At the HSE06//r2SCAN+rVV10 level, α-cristobalite SiO$_2$(101) in reconstructed form, with surface NH$_2$, after F substitution of 4.9 NH$_2$ per nm² (cell area 1.63 nm²) (remark: a rebuilt layer, which a real surface needn't reach; the surface is metastable, as it has a lower form) shows a highest occupied level of the slab's upper half (relative to vacuum) of -10.07 eV and a lowest unoccupied level of the slab's upper half (relative to vacuum) of -1.78 eV.

According to HSE06//r2SCAN+rVV10, the SrO-terminated (001) face of tetragonal SrTiO$_3$, bare to begin with, after each of 5.0 O per nm² is replaced by 2 F (cell area 1.21 nm²) (remark: a rebuilt layer, which a real surface needn't reach) has a highest occupied level of the slab's upper half (relative to vacuum) of -6.35 eV and a lowest unoccupied level of the slab's upper half (relative to vacuum) of -2.90 eV.

According to HSE06//r2SCAN+rVV10, Cl adsorbed on clean Si(100)-p(2×2) with tilted dimers, 3.4 atoms/nm² (cell area 1.18 nm²) (remark: r2SCAN+rVV10 missed its lab check on level shifts) has a highest occupied level of the slab's upper half (relative to vacuum) of -5.97 eV and a lowest unoccupied level of the slab's upper half (relative to vacuum) of -4.89 eV.